DFT results

the transition state in the aqueous cleavage of the Si-H bond of SiH(CH3)2-H (a cluster model of hydrogen-rich SiC or SiCO) by water, 3 further explicit waters, in pure water, direct path with no adduct; at this point: Si-O forms, Si-H breaks and 4 H transfers by B3LYP-D4/C-PCM => distance between the central Si and the leaving H 1.698 Å, imaginary frequency magnitude 692 cm^-1, length of the forming Si–O bond 1.856 Å, angle between the forming bond and the leaving-group bond 168 °